Computed values

We ran r²SCAN+D3(BJ) on C₂₂H₂F₁₀O₂Se₃ [No. 2] (remark: doubtful) and found that its average electron effective mass is 7.26 m_0.
We ran GGA-PBEsol on Pb5SSe2Te2 [R3m] (remark: doubtful) and found that its average electron effective mass is 0.12 m_0.
We ran GAM on N₂O [No. 62] (at p = 6 GPa) and found that its average electron effective mass is 1.83 m_0.
We ran DFT-LDA on hexagonal delafossite YCuO₂ ((0001) in-plane biaxial strain of -4.5%, no out-of-plane cell relaxation) and found that its average electron effective mass is 0.80 m_0.
When RbFeO₆I [No. 149] is calculated with r²SCAN (remark: doubtful), the average electron effective mass is 5.13 m_0.
We ran vdW-DF-cx on TlNa₄Cl₅ [No. 71] and found that its average electron effective mass is 1.07 m_0.
When Bi₁₂HfO₂₀ [No. 197] ((001) in-plane biaxial strain of +3.6%, no out-of-plane cell relaxation) is calculated with r²SCAN, the average electron effective mass is 0.61 m_0.
When Sr₂MgS₃ [No. 164] is calculated with GGA-PBEsol, the average electron effective mass is 0.41 m_0.
When cinnabar-type HgSe [No. 154] is calculated with TASK, the average electron effective mass is 0.41 m_0. When HgSe (F-43m) is measured, the electron mass is 0.03 m_e (density-of-states).
We ran TPSS on wurtzite CdSe [P63mc] (+2.25% shear strain between [11-20] and [0001]) and found that its average electron effective mass is 0.08 m_0. As measured, unstrained CdSe (P63mc) has an electron mass of 0.13 m_e (at Γ).
We ran revTPSS on CaTa₂O₆ [No. 123] (remark: doubtful) and found that its average electron effective mass is 0.41 m_0.
We ran HSE06+D3 on ZnAl₂Se₄ [No. 166] ((0001) biaxial strain, ε = +2%) and found that its average electron effective mass is 0.18 m_0.
We ran v2-sregTM on GeBi4STe6 [P-3m1] and found that its average electron effective mass is 0.27 m_0.
When GeBrF₃ [No. 36] (at p = 3 GPa) is calculated with rVV10, the average electron effective mass is 0.45 m_0.
When Ag3CuS2 [I41/a] (+0.8% biaxial strain in the (001) plane) is calculated with r²SCAN, the average electron effective mass is 0.45 m_0.
When MgCd₃Zn₂Se₆ [No. 8] is calculated with AK13, the average electron effective mass is 0.23 m_0.
We ran GGA-PBEsol on LaY3Hf4O14 [R-3m] (-1.5% biaxial strain in the (0001) plane, other dimensions held) and found that its average electron effective mass is 0.67 m_0.
We ran rVV10 on C₆H₆N₄O₂ [No. 2] ((001) biaxial strain, ε = -1.5%) (remark: doubtful) and found that its average electron effective mass is 2.43 m_0.
We ran GGA-PBEsol on h-WO₃ [No. 191] ((112̄0) biaxial strain, ε = +2%) and found that its average electron effective mass is 0.25 m_0. In experiments on unstrained WO3 (P21/c), the electron mass is 0.9 m_e (298 K, approximate value).
We ran rev-vdW-DF2 on CB₄Cl₆O [No. 160] ([0001], [112̄0] shear strain component = +1.5%) (remark: doubtful: the result may have an error that comes from the set-up or the analysis) and found that its average electron effective mass is 2.35 m_0.
We ran DFT-LDA on In₂Al₃P₅ [No. 160] and found that its average electron effective mass is 0.35 m_0.
When LaInS₂ [No. 166] ((0001) biaxial strain, ε = -1.5%) is calculated with GGA-PBEsol, the average electron effective mass is 1.07 m_0.
We ran r²SCAN on Rb₂CaSe₂O₈ [No. 166] and found that its average electron effective mass is 0.52 m_0.
We ran r²SCAN on Ga₄SiC₄ [No. 186] ((0001) in-plane biaxial strain of +1.5%, no out-of-plane cell relaxation) and found that its average electron effective mass is 0.27 m_0.